DFT results

PBEsol on HSE06 geometries gives the boron-vacancy pair (B(Ge)–V(Si)) in zinc-blende Si0.5Ge0.5 (an ordered alloy, charge -1, spin 1, about C3v symmetry, nucleus: Ge with 4 Si at 2.40 to 2.41 Å, 4.08 Å from the atom with the most spin, mean of 3 alike) (remark: the ground state is unsure; the isotropic part lacks core polarization) an isotropic component of the germanium-73 hyperfine tensor of -3.85 MHz and a uniaxial part (A∥ − A_iso)/2 of the Ge-73 hyperfine tensor of -0.73 MHz.
PBEsol on HSE06 geometries predicts that the boron–vacancy pair (B(Ge)–V(Ge)) in diamond-cubic germanium [Fd-3m, cubic] (at the measured lattice, charge 0, spin 1/2, about Cs symmetry, nucleus: Ge with 4 Ge at 2.45 to 2.46 Å, 4.09 Å from the atom with the most spin) (remark: sensitive to the k-mesh; rough, as it's sensitive to the k-mesh; the isotropic part lacks core polarization) has an isotropic component of the germanium-73 hyperfine tensor of -13.7 MHz and a uniaxial part (A∥ − A_iso)/2 of the Ge-73 hyperfine tensor of -1.65 MHz.